Calculated properties

formula & case & method & remark & shift of the onset of the O K-edge absorption (relative to the same atom without the defect) [eV] & shift of the centroid of the O K-edge absorption (relative to the same atom without the defect) [eV] \\
\hline
amorphous InGaZnO4 & O atom (neighbours Ga at 1.94 Å (which has 5 O), In at 2.08 Å (6 O), Zn at 2.12 Å (5 O), In at 2.39 Å (6 O); 2.18 Å from the defect) at an O vacancy (charge +2; the missing O was bonded to 1 In and 3 Zn; nearest metals Zn at 2.0 Å, Zn at 2.1 Å, In at 2.3 Å, Zn at 2.6 Å and In at 3.2 Å) & LAK with a full core hole on r2SCAN geometries & such values missed their lab check; a learned potential made the glass & 0.11 & 0.14 \\